Computed values

## tetragonal tungsten silicide [I4/mmm], one S atom captured by the Si monovacancy, sulfur with 5 W and 9 Si in its coordination shell
DFT (r2SCAN) results
S LVM energy (lowest of 3 modes, fixed host): 37 meV
intermediate ħω of the three localized S modes in a rigid host lattice: 37 meV
highest S vibrational frequency ħω in the rigid-lattice approximation: 37 meV

## tetragonal Al3Ru2 [I4/mmm], interstitial S (S(i)) diffusion, highest saddle on the diffusion path lying in the (001) plane, nearest neighbours of S: 3 Al, 2 Ru, host Al displaced from lattice positions
DFT (r2SCAN) results
lower vibrational energy ħω of S perpendicular to the migration path (host atoms fixed): 60 meV
higher S vibrational frequency ħω normal to the jump path in a rigid host lattice: 68 meV